Pt on the Pd site (Pt_Pd) in La2Pd2In (P4/mbm, #127) (sublattice concentration 1/12) was studied in GGA-PBEsol, where its density of states within about 0.4 eV of the Fermi energy equals 0.654 states/eV per atom.
Fe on the Pt site (Fe_Pt) in TaPt (Pmma, #51) (sublattice concentration 1/16) was studied in r²SCAN, where its a-axis length equals 4.649 Å, its lattice constant b equals 2.783 Å, its c-axis length equals 4.974 Å, its average distance from the impurity site to the 12 nearest atoms equals 2.791 Å and its relative variation of the volume per atom equals -0.643 %.
Co2Zr2TiGe4 (Cm) was studied in PET-OMat-S (machine-learned potential), where its isotropic shear modulus μ (Hill approximation) equals 59.51 GPa, its isotropic Young's modulus in the Voigt–Reuss–Hill (VRH) scheme equals 155.9 GPa, its ω_max(Γ) of the simulation cell equals 318.7 cm⁻¹, its enthalpy of mixing ΔH_mix from the C2/m end members Co2Ti3Ge4 and Co2Zr3Ge4 equals -5.675 meV per atom, its Poisson's ratio (Hill) equals 0.310 and its longitudinal acoustic velocity (polycrystalline average) equals 5.412 km/s.
Cd2Hg8Se3S5Te2 (C2) was studied in Stillinger-Weber (force field), where its cell volume per atom equals 27.5 Å^3/atom.
the (100) Fe5Rh surface (C2/m, #12) (4.3 Å thick) was studied in GGA-PBEsol, where its surface energy γ equals 2.87 J/m^2.
Within HSE, a neutral P monovacancy (V_P) in YCo2P2 (P-3m1, #164) (30-atom host supercell) is found to have a density of states within about 0.4 eV of the Fermi energy of 0.471 states/eV per atom.
the (100) La3PtTe2 surface (I4/mmm, #139) (8.9 Å thick) was studied in rev-vdW-DF2, where its calculated band-gap energy equals 0.00 eV.
Within Stillinger-Weber (force field), the (010) surface of HgZn4SeTe4 (Cm) (8.6 Å film) is found to have a surface energy γ of 0.66 J/m^2.
Ta4Pt5Ge5 (P1, #1) was studied in r²SCAN, where its a-axis length equals 6.035 Å, its lattice constant b equals 7.340 Å and its c-axis length equals 7.343 Å.
the (11-20) RaSnF6 surface (R-3, #148) (11.3 Å thick) was studied in TASK, where its IP equals 9.67 eV.
Within rev-vdW-DF2, a neutral Pd monovacancy (V_Pd) (site 1 of 2) in Pd6CuGa (P4/mmm, #123) (32-site supercell, all Δμ = 0 relative to the elemental phases) (remark: doubtful: it includes the strain energy of another functional's geometry) is found to have a formation energy of 1.14 eV.
Ti substituting for Co in Co3Si (P63/mmc) (1 in 18) was studied in HSE, where its substitution energy E_sub equals -1.78 eV.
Within optB88-vdW, Ni on the Rh site (Ni_Rh) in CsCl-type RhIn (Pm-3m, #221) (12.5% Ni substitution) is found to have a density of states within about 0.4 eV of the Fermi energy of 0.540 states/eV per atom.
Neutral antisite As on the Sb sublattice (As_Sb) (site 2 of 4) in Ga7BAs4Sb4 (P1, #1) (32-site supercell, all Δμ = 0 relative to the elemental phases) was studied in GGA-PBEsol, where its formation energy equals -0.33 eV.
Within r²SCAN, the (101) surface of Sc5IrZn4 (P4/mmm) (12.8 Å film) is found to have a density of states within about 0.2 eV of the Fermi energy of 0.704 states/eV per atom.
Within DFT-LDA, B on the Si site (B_Si) (site 1 of 7) in SnSi13 (Imm2, #44) (sublattice concentration 1/26) is found to have a calculated energy gap between occupied and unoccupied states of 0.000 eV.
the (100) RbNa2NiO2 surface (I4/mmm, #139) (4.6 Å thick) was studied in GGA-PBEsol, where its density of states within about 0.2 eV of the Fermi energy equals 0.841 states/eV per atom, its spin polarisation in the vicinity of the Fermi level equals -89.51 % and its largest atomic spin magnetic moment equals 0.763 μB.
Within HSEsol, Nb2VO6 (P4_2/mnm, #136) (remark: not the ground state) is found to have a largest atomic spin magnetic moment of 2.150 μB.
PbGeO4 (Pnc2, #30) was studied in r²SCAN, where its enthalpy of formation equals -1.34 eV per atom.
Mo on the Ta site (Mo_Ta) in Na2LiTaS4 (P-42m, #111) (sublattice concentration 1/4) was studied in AM05, where its calculated width of the largest electronic gap close to EF equals 2.169 eV and its calculated energy gap between occupied and unoccupied states equals 0.000 eV.
Sc10Sb5As3Se2 (Pm, #6) was studied in BEEF-vdW (remark: doubtful: it includes the strain energy of another functional's geometry), where its enthalpy of mixing ΔH_mix from the I4/m end members Sc5Sb4Se and Sc5As4Se equals 21.88 meV per atom.
Within r²SCAN, a neutral Hg monovacancy (V_Hg) (next to 1 Se and 3 Te) in Cd2Hg4Se3Te3 (Cm, #8) (36-site supercell, all Δμ = 0 relative to the elemental phases) is found to have a formation energy of 1.83 eV.
Within r²SCAN, Hf4InGaN2 (P-6m2, #187) is found to have a density of states within about 0.2 eV of the Fermi energy of 0.289 states/eV per atom.
YPdAl5 (P4/mmm, #123) was studied in SCAN+rVV10, where its density of states within about 0.4 eV of the Fermi energy equals 0.300 states/eV per atom.